DFT results

Q: What does r2SCAN+rVV10 give for ZB AlN containing 4.17% indium and 4.17% gadolinium (cation basis) (stress-free, one quasi-random Al44In2Gd2N48 cell) (remark: not checked against measurements)?
A: The a is 4.429 angstrom.

Q: What does GGA-PBEsol give for rock salt GaN with Li on 4.17% of the cation sites and Nb on 4.17% of the cation sites (stress-free, one quasi-random Ga44Li2Nb2N48 cell) (remark: not checked against measurements)?
A: The a is 4.236 angstrom.

Q: What does r2SCAN+rVV10 give for zincblende Zn$_{0.67}$Mg$_{0.33}$O with 8.33% of the anion sites occupied by S (stress-free, one quasi-random Zn32Mg16O44S4 cell) (remark: not checked against measurements)?
A: The a is 4.606 angstrom.

Q: What does LDA give for rock salt Al0.67Sc0.33N with As on 8.33% of the anion sites (stress-free, one quasi-random Al32Sc16N44As4 cell) (remark: not checked against measurements)?
A: The a is 4.305 angstrom.

Q: What does LDA give for ZB GaN containing 16.7% magnesium and 16.7% tin (cation basis) (stress-free, one quasi-random Ga32Mg8Sn8N48 cell) (remark: not checked against measurements)?
A: The a is 4.561 angstrom.

Q: What does LDA give for rock salt AlN with In on 12.5% of the cation sites and Y on 12.5% of the cation sites (stress-free, one quasi-random Al36In6Y6N48 cell) (remark: not checked against measurements)?
A: The a is 4.235 angstrom.

Q: What does LDA give for perovskite BaTiO3 with 2 Pb for Ba in 8 formula units (one quasi-random cell, stress-free, space group Cm, pseudocubic axes a ≤ b ≤ c) (remark: not checked against measurements)?
A: The lattice constant a is 3.921 angstrom, the b is 3.921 angstrom, the unit-cell dimension c is 3.971 angstrom, the V$_f$.u. is 61.05 Å³, the mean bridging-anion bond angle between neighbouring octahedra is 173.4 ° and the maximum deviation of the cell angles from 90° is 0.1 °.

Q: What does r2SCAN+rVV10 give for AlN in the flat-layer P6_3/mmc-type hexagonal structure (planarity imposed), with B on 4.17% and Gd on 4.17% of cation sites (stress-free, one quasi-random Al44B2Gd2N48 cell) (remark: not checked against measurements)?
A: The a is 3.283 angstrom and the cell length c is 4.265 angstrom.

Q: What does r²SCAN give for magnesium-doped Hf$_{0.25}$Zr$_{0.75}$O$_2$ in the polar Pca2_1 phase, Mg on 6.25% of cation sites with compensating V_O on 3.12% of O sites (stress-free, one quasi-random Zr23Hf7Mg2O62 cell) (remark: not checked against measurements)?
A: The a is 5.245 angstrom, the lattice parameter b is 5.067 angstrom and the cell length c is 5.102 angstrom.

Q: What does r2SCAN+rVV10 give for a perovskite BaTiO$_3$ supercell of 8 formula units with 2 Ba replaced by Nd and another 1 Ba removed (lowest arrangement found, stress-free, space group P4mm, pseudocubic axes a ≤ b ≤ c) (remark: not checked against measurements)?
A: The lattice constant a is 3.923 angstrom, the b is 3.923 angstrom, the unit-cell dimension c is 3.994 angstrom, the V$_f$.u. is 61.46 Å³ and the mean bridging-anion bond angle between neighbouring octahedra is 169.9 °.

Q: What does GGA-PBEsol give for Sc_Mg + V_Mg co-doped rocksalt MgO (4 and 2 per 16 f.u.) (lowest arrangement found, stress-free, space group C2/m, pseudocubic axes a ≤ b ≤ c) (remark: not checked against measurements)?
A: The lattice constant a is 4.269 angstrom, the b is 4.269 angstrom, the unit-cell dimension c is 4.272 angstrom, the V$_f$.u. is 19.46 Å³ and the maximum deviation of the cell angles from 90° is 0.3 °.

Task: estimate the r²SCAN result for Nb$_5$B$_6$ (Cmmm) (with the a axis shorter than b).
Answer: lattice constant a 3.1541 angstrom, b 22.8018 angstrom and cell length c 3.3053 angstrom

Q: What does HSE06 give for polar orthorhombic (Pca21) Hf0.25Zr0.75O2 with Sc on 12.5% of the cation sites and compensating vacancies on 3.12% of the O sites (stress-free, one quasi-random Zr21Hf7Sc4O62 cell) (remark: not checked against measurements; the polar phase is strongly distorted)?
A: The a is 5.231 angstrom, the lattice parameter b is 5.054 angstrom and the cell length c is 5.094 angstrom.

Task: estimate the r2SCAN+rVV10 result for perovskite (CaTiO$_3$)_8 containing 1 Ca-site Sr and 1 Ti-site Hf (one quasi-random cell, stress-free, space group P1, pseudocubic axes a ≤ b ≤ c) (remark: not checked against measurements).
Answer: lattice constant a 3.837 angstrom, b 3.849 angstrom, unit-cell dimension c 3.852 angstrom and V$_f$.u. 56.88 Å³

Q: What does GGA-PBEsol give for BaZrO$_3$ (perovskite, 8 f.u.) with Y-for-Zr substitution (×1) and interstitial H (×1) (lowest arrangement found, stress-free, space group P1, pseudocubic axes a ≤ b ≤ c) (remark: not checked against measurements)?
A: The lattice constant a is 4.180 angstrom, the b is 4.206 angstrom, the unit-cell dimension c is 4.220 angstrom, the V$_f$.u. is 74.19 Å³, the mean bridging-anion bond angle between neighbouring octahedra is 167.9 ° and the maximum deviation of the cell angles from 90° is 0.4 °.

Task: estimate the HSE06 result for polar orthorhombic (Pca21) Hf0.5Zr0.5O2 with K on 6.25% of the cation sites and compensating vacancies on 4.69% of the O sites (stress-free, one quasi-random Hf15Zr15K2O61 cell) (remark: not checked against measurements; a more distorted form of the stress-free polar phase is lower).
Answer: a 5.274 angstrom, lattice parameter b 5.039 angstrom and cell length c 5.130 angstrom